Crystal & Space group & System & Functional & Remark & Surface energy σ [J/m²] \\
\hline
CaAlSiN3 & Cc & (11-1) surface & r2SCAN meta-GGA & may be polar & 2.21 \\
NiCd$_3$ & P4$_2$/mnm, no. 136 & (111) surface, NSP calculation & r2SCAN meta-GGA & - & 0.93 \\
Na2Te2O7 & Imma & (110) surface & r2SCAN meta-GGA & - & 1.02 \\
ordered W$_{0.75}$Mo$_{0.25}$ & Fm$\bar{3}$m, no. 225 & (331) surface & r2SCAN meta-GGA & - & 3.63 \\
Hf$_3$Zn$_5$ & Cmcm, no. 63 & (001) surface & r2SCAN meta-GGA & - & 1.77 \\
YV$_6$Sn$_6$ & P6/mmm, no. 191 & (10$\bar{1}$0) surface & r2SCAN+rVV10 & - & 1.84 \\
triclinic Na$_4$P$_4$O$_{12}$·4H$_2$O & - & (1$\bar{1}$0) surface & r2SCAN+rVV10 & - & 0.41 \\
TaB (tantalum monoboride) & Cmcm, no. 63 & (150) surface & GGA-PBEsol & - & 3.91 \\
ThNi$_2$Al & P6$_3$/mmc, no. 194 & (11$\bar{2}$4) surface, NSP calculation & r2SCAN meta-GGA & - & 1.65 \\
ScAlCO & P6$_3$mc, no. 186 & (21$\bar{3}$0) surface & r2SCAN meta-GGA & - & 1.98 \\
Re2Be & I4/mcm & (310) surface & r2SCAN meta-GGA & - & 3.82 \\
NaSbF$_6$ (sodium hexafluoroantimonate) & Fm$\bar{3}$m, no. 225 & (100) surface & r2SCAN meta-GGA & - & 0.12 \\